First-principles data

We ran r2SCAN meta-GGA on Rb2VCS (P-6m2) and found that its density of states within about 0.2 eV of the Fermi level is 0.584 states/eV per atom, its spin polarisation near the Fermi level is 56.35 % and its largest spin moment on one atom is 1.225 μB.

We ran MS2 on cubic Pt<sub>2</sub>WGa (Fm-3m, #225) and found that its density of states within about 0.2 eV of the Fermi level is 0.755 states/eV per atom and its mean Fermi velocity is 4.672 10⁵ m/s.

We ran DFT (PBE) on orthorhombic NiCuAl<sub>4</sub> (Cmmm, #65) (lattice fixed to that of PtCuAl<sub>4</sub>) and found that its density of states within about 0.2 eV of the Fermi level is 0.359 states/eV per atom.

When B2 NiMn (Pm-3m) is calculated with DFT (PBE), the density of states within about 0.2 eV of the Fermi level is 0.763 states/eV per atom, the mean Fermi velocity is 3.536 10⁵ m/s, the spin polarisation near the Fermi level is -58.21 % and the largest spin moment on one atom is 3.472 μB.

We ran DFT (PBE) on Hg3SSeTe (Imm2) (using the Pb3SSeTe cell parameters) (remark: doubtful) and found that its density of states within about 0.2 eV of the Fermi level is 0.244 states/eV per atom.

When tetragonal TiVO<sub>4</sub> (I-4m2, #119) (starting from the F<sub>222</sub> structure) is calculated with PBEsol+U, the density of states within about 0.2 eV of the Fermi level is 0.514 states/eV per atom, the spin polarisation near the Fermi level is 100 %, the largest spin moment on one atom is 1.154 μB and the energy relative to the I-4m2 structure is 0.00 meV/atom.

When Ta2VRu3Si3 (Amm2) is calculated with DFT (PBEsol), the density of states within about 0.2 eV of the Fermi level is 0.750 states/eV per atom, the spin polarisation near the Fermi level is 2.13 % and the largest spin moment on one atom is 0.275 μB.

When TaTi2VSi4 (Pmm2) (at 16 GPa) is calculated with DFT (PBE), the density of states within about 0.2 eV of the Fermi level is 0.551 states/eV per atom.

When antifluorite Mg2Sn (Fm-3m) is calculated with DFT (PBEsol) (remark: doubtful), the density of states within about 0.2 eV of the Fermi level is 0.083 states/eV per atom.

When hexagonal GaP (P6<sub>3</sub>/mmc, #194) (external pressure of 3 GPa) is calculated with rSCAN, the density of states within about 0.2 eV of the Fermi level is 0.068 states/eV per atom.

When CaF2-type CoSi<sub>2</sub> (uniaxially strained by +1% along [111]) is calculated with LDA (VWN), the density of states within about 0.2 eV of the Fermi level is 0.354 states/eV per atom and the mean Fermi velocity is 7.285 10⁵ m/s.

We ran r2SCAN meta-GGA on half-Heusler MgCuBi and found that its density of states within about 0.2 eV of the Fermi level is 0.151 states/eV per atom and its mean Fermi velocity is 7.631 10⁵ m/s.

We ran DFT (PBEsol) on orthorhombic RbLaCuO<sub>3</sub> (Imm2, #44) and found that its density of states within about 0.2 eV of the Fermi level is 0.154 states/eV per atom.

We ran DFT (PBEsol) on cubic ordered Sn<sub>0.375</sub>Si<sub>0.125</sub>Ge<sub>0.5</sub> (P-43m, #215) (ε<sub>biax</sub> = +1.6% in the (001) plane) and found that its density of states within about 0.2 eV of the Fermi level is 0.053 states/eV per atom.

We ran DFT-LDA on orthorhombic Pd<sub>2</sub>InAs (Pmn2<sub>1</sub>, #31) and found that its density of states within about 0.2 eV of the Fermi level is 0.294 states/eV per atom.

We ran r2SCAN meta-GGA on tetragonal CaHfAg<sub>2</sub>Sn<sub>4</sub> (P4/mmm, #123) and found that its density of states within about 0.2 eV of the Fermi level is 0.379 states/eV per atom.

When PdFeZn2 (P4/mmm) (on the lattice of PdPtZn2) is calculated with r2SCAN meta-GGA, the density of states within about 0.2 eV of the Fermi level is 0.527 states/eV per atom, the mean Fermi velocity is 4.736 10⁵ m/s, the spin polarisation near the Fermi level is -36.88 % and the largest spin moment on one atom is 3.034 μB.

When hexagonal CaGa<sub>2</sub> (P6<sub>3</sub>/mmc, #194) (external pressure of 2 GPa) is calculated with r2SCAN meta-GGA, the density of states within about 0.2 eV of the Fermi level is 0.084 states/eV per atom.

We ran DFT (PBE) on rhombohedral ScVC<sub>2</sub> (R-3m, #166) (ε<sub>biax</sub> = +2.4% in the (10-10) plane) and found that its density of states within about 0.2 eV of the Fermi level is 0.227 states/eV per atom, its mean Fermi velocity is 4.148 10⁵ m/s, its energy relative to the unstrained cell is 16.08 meV/atom and its mean in-plane stress, positive in tension is 10.24 GPa.

We ran DFT-LDA on tetragonal Au<sub>3</sub>In<sub>4</sub> (I4/mmm, #139) and found that its density of states within about 0.2 eV of the Fermi level is 0.289 states/eV per atom.

When tetragonal CoNi<sub>2</sub>Al<sub>3</sub> (P4/mmm, #123) (applied [100]–[001] shear of +6.75%) is calculated with r²SCAN+rVV10, the density of states within about 0.2 eV of the Fermi level is 0.436 states/eV per atom.

When tetragonal KFe<sub>2</sub>BiAs (I4mm, #107) (ε<sub>biax</sub> = +1.5% in the (100) plane) is calculated with WC, the density of states within about 0.2 eV of the Fermi level is 0.460 states/eV per atom, the spin polarisation near the Fermi level is 9.02 %, the largest spin moment on one atom is 2.113 μB and the mean in-plane stress, positive in tension is -0.028 GPa.

When rhombohedral La<sub>2</sub>WS<sub>6</sub> (R-3, #148) (external pressure of 1.5 GPa) is calculated with DFT (PBE) (remark: doubtful), the density of states within about 0.2 eV of the Fermi level is 0.168 states/eV per atom.

When orthorhombic Ni<sub>3</sub>Ag<sub>3</sub>Sn<sub>2</sub> (Amm2, #38) (ε<sub>biax</sub> = -2% in the (001) plane) is calculated with AM05, the density of states within about 0.2 eV of the Fermi level is 0.588 states/eV per atom.